First-principles data

crystal, symmetry, case, functional, cell volume per atom [Å³ per atom]
Ba4 Cu1 N3, P2/m, -, r2SCAN, 26.8
Co1 Ga1 Sb3 Sn2, R-3m, -, r2SCAN+rVV10, 27.2
As1 Fe1 Nb1 Ni1, Cmcm, -, r2SCAN+rVV10, 13.9
Zn2P2S6, C2/m, -, r2SCAN+rVV10, 19.8
Bi1 Mg3, I4/mmm, nonmagnetic calculation, r2SCAN+rVV10, 23.9
ordered ZnZr0.5Ti0.5Te3, Pm, -, r2SCAN+rVV10, 29.1
Pt1 Rh2 Se5, P2_1/c, -, r2SCAN+rVV10, 19.0
Sc5MgSi, P2/m, -, r2SCAN, 22.8
Ba3Y2P4, R-3, -, r2SCAN, 34.1
N1 O1 P2 Sc1 Th2, R3m, -, r2SCAN, 19.4
AgGaNb2S5, P3m1, -, r2SCAN+rVV10, 19.6
KSrLaTi2ReO9, P3c1, -, r2SCAN+U, 12.1
Zn2InCrS5, P3m1, -, r2SCAN+rVV10, 19.8
Ag6 Sn1, Cmmm, nonmagnetic calculation, r2SCAN, 18.1
Cu4 Fe1 O6 Ti1, P1, -, r2SCAN+U, 11.5
C2 Ga1 Pa2, I4/mmm, -, r2SCAN, 16.4
C2 Fe1 Nb1, R-3m, -, r2SCAN, 9.6
La2 Mg1 Sn1 Te6, P2_1/c, -, r2SCAN+rVV10, 31.1
Ga1 Li1 Sn7, P-43m, -, r2SCAN+rVV10, 30.1
Li4Ba4TiB30, P4/m, -, r2SCAN, 10.1
Fe2 Mo1 O6, Pbcn, -, r2SCAN+U, 10.5
AlB3C3, Pnma, -, r2SCAN, 9.8
Mo3C2H, P6_3/mmc, -, r2SCAN, 9.8
Ba1 O5 Si1 Tc1, Pnnm, -, r2SCAN, 13.6
O5 Sn2 Sr1, Pbam, -, r2SCAN+rVV10, 13.8
MoMnSi, Pnma, -, r2SCAN, 13.5
Fe1 Ni2 Si3 V3, Amm2, -, r2SCAN, 12.2
Fe9 N2 Pd3, P-3m1, -, r2SCAN, 11.8
Er2Al3N5, Pmn21, -, r2SCAN, 11.9
Cr2 Ga1 Ge1, P2_1/m, -, r2SCAN, 16.0
Co7 Si1, Fm-3m, -, r2SCAN, 10.8
C1 In1 Mg2, P2_1/m, -, r2SCAN, 20.2